NaSbSeS in P2/m | DFT (PBEsol) (remark: doubtful: the cell and its end members may not have kept one structure) | NaSbSe2–NaSbS2 mixing energy (R-3m endmembers as reference) 11.19 meV per atom